First-principles data

Crystal & Space group & Functional & Result \\
\hline
NpBi$_{2}$Na$_{3}$Te$_{6}$ & No. 12 & r2SCAN+rVV10 & n-type DOS effective mass 2.0 m₀; effective DOS N$_{c}$ (T = 300 K) 7e+19 cm⁻³; energy offset of the next same-spin conduction band 0.03 eV; hole effective mass m$_{p}$* 10 m₀; valence-band density-of-states effective mass 5.7 m₀; effective density of states in the valence band at 300 K 3.4e+20 cm⁻³ \\
Sn$_{2}$Mn$_{3}$Co$_{3}$O$_{16}$ & No. 8 & r2SCAN+U & n-type DOS effective mass 10 m₀; effective DOS N$_{c}$ (T = 300 K) 8.1e+20 cm⁻³; energy offset of the next same-spin conduction band 0.01 eV; hole effective mass m$_{p}$* 23 m₀; valence-band density-of-states effective mass 17 m₀; effective density of states in the valence band at 300 K 1.8e+21 cm⁻³ \\
RhCs$_{2}$Cl$_{4}$F$_{2}$ & No. 12 & r2SCAN+rVV10 & n-type DOS effective mass 5.4 m₀; effective DOS N$_{c}$ (T = 300 K) 3.2e+20 cm⁻³; energy offset of the next same-spin conduction band 1.65 eV; energy offset to the CBM of the other spin channel 1.47 eV; hole effective mass m$_{p}$* 8.0 m₀; valence-band density-of-states effective mass 8.0 m₀ \\
Cr$_{2}$MnGeSe$_{6}$ & No. 146 & r²SCAN & n-type DOS effective mass 2.7 m₀; effective DOS N$_{c}$ (T = 300 K) 1.1e+20 cm⁻³; energy offset of the next same-spin conduction band 0.07 eV; hole effective mass m$_{p}$* 0.95 m₀; valence-band density-of-states effective mass 1.3 m₀; effective density of states in the valence band at 300 K 3.7e+19 cm⁻³ \\
InRbTe$_{2}$ & No. 140 & r2SCAN+rVV10 & n-type DOS effective mass 0.31 m₀; effective DOS N$_{c}$ (T = 300 K) 4.4e+18 cm⁻³; energy of the next conduction band above the lowest one 1.80 eV; hole effective mass m$_{p}$* 0.84 m₀; valence-band density-of-states effective mass 2.5 m₀; effective density of states in the valence band at 300 K 9.7e+19 cm⁻³ \\
MgAg$_{2}$SiS$_{4}$ & No. 82 & r²SCAN & n-type DOS effective mass 0.26 m₀; effective DOS N$_{c}$ (T = 300 K) 3.3e+18 cm⁻³; energy of the next conduction band above the lowest one 0.76 eV; hole effective mass m$_{p}$* 1.5 m₀; valence-band density-of-states effective mass 3.4 m₀; effective density of states in the valence band at 300 K 1.6e+20 cm⁻³ \\
Bi2NiMnO6 & P21/c & r2SCAN+U & n-type DOS effective mass 0.51 m₀; effective DOS N$_{c}$ (T = 300 K) 9.2e+18 cm⁻³; energy offset of the next same-spin conduction band 0.00 eV; energy offset to the CBM of the other spin channel 1.16 eV; hole effective mass m$_{p}$* 1.5 m₀; valence-band density-of-states effective mass 2.4 m₀ \\
thortveitite-type zinc pyrovanadate & - & r²SCAN & n-type DOS effective mass 2.3 m₀; effective DOS N$_{c}$ (T = 300 K) 8.8e+19 cm⁻³; energy of the next conduction band above the lowest one 0.16 eV; hole effective mass m$_{p}$* 2.1 m₀; valence-band density-of-states effective mass 3.0 m₀; effective density of states in the valence band at 300 K 1.3e+20 cm⁻³ \\